Compound  Symmetry  System  Functional  Remark  Result
rock-salt ThC  Fm-3m, No. 225  partner: SrTiO3(001)  r²SCAN with HSE06's edges  -  electron injection barrier E_CBM − EF at the junction with SrTiO3(001) (r2SCAN, HSE06-corrected band edges) 0.56 eV; p-type Schottky barrier height on SrTiO3(001) (r2SCAN with HSE06 band edges) 2.78 eV
Ag (111) on top of Lu (0001)  -  -  r²SCAN+rVV10  -  work of interfacial separation 2.74 J m⁻²; closest atomic contact across the interface 2.74 Å; Φ(film) − Φ(substrate) 0.900 eV
Pt2B (0001) on top of cubic C (111)  -  -  r²SCAN+rVV10  -  closest atomic contact across the interface 2.14 Å
Ni3Se2 (01-12)/B6P (10-11) Schottky contact  -  -  r²SCAN+rVV10 with HSE06 band edges  this method failed a lab check: a barrier's change between two metals on one substrate  n-type barrier height 1.55 eV; p-type barrier height 1.65 eV
Al (111) on top of Ru (0001)  -  -  r²SCAN+rVV10  -  work of interfacial separation 4.42 J m⁻²; closest atomic contact across the interface 2.42 Å; Φ(film) − Φ(substrate) -1.03 eV
BaAgSb (0001) on top of NdBO3 (100)  -  -  r²SCAN+rVV10  -  work of interfacial separation 0.780 J m⁻²; closest atomic contact across the interface 2.56 Å; interface dipole -1.24 eV
Sr3Mo4O12  Im-3m  -  r²SCAN  -  magnetic moment per atom 0.00 Bohr magnetons per atom
CdP2 (100) on top of ZnAs (010), fit 2  -  -  r²SCAN+rVV10  -  work of interfacial separation 0.604 J m⁻²; closest atomic contact across the interface 2.41 Å; interface dipole -0.503 eV
PtCoO2 (0001) on top of CaO (100)  -  -  r²SCAN+rVV10  this method failed a lab check: work of separation  work of interfacial separation 1.81 J m⁻²
F-43m ZnS(100) on Pnma SrCO3(101)  -  -  r²SCAN+rVV10 with HSE06 band edges  -  valence band offset ΔEv (positive if lower in the substrate) 2.09 eV; conduction band offset ΔEc (positive if lower in the substrate) -0.904 eV
Fm-3m MgO(100) on Pnnm FeAs2(101)  -  -  r²SCAN+rVV10 with HSE06 band edges  -  valence band offset ΔEv (positive if lower in the substrate) -2.30 eV; conduction band offset ΔEc (positive if lower in the substrate) 3.07 eV
Hf (10-10) on top of PtSi (100), fit 2  -  -  r²SCAN+rVV10  -  work of interfacial separation 4.44 J m⁻²; closest atomic contact across the interface 2.61 Å; Φ(film) − Φ(substrate) -1.07 eV
SiS2 (110)/ZrS3 (001)  -  -  r²SCAN+rVV10 with HSE06 band edges  -  valence band offset ΔEv (positive if lower in the substrate) -0.297 eV; conduction band offset ΔEc (positive if lower in the substrate) 1.61 eV
bilayer with Mo0.25W0.75S2 on top of PtSSe  -  -  r²SCAN+rVV10  -  interface binding energy 16.0 meV/Å^2; interlayer distance 3.44 Å; interface dipole 0.0343 eV
MgTe (10-10) on top of MgB4 (100)  -  -  r²SCAN+rVV10  -  work of interfacial separation 0.803 J m⁻²; closest atomic contact across the interface 2.67 Å; interface dipole 1.50 eV
TeO2 (101) with a Pt (111) overlayer  -  -  r²SCAN+rVV10  -  interfacial distance 2.11 Å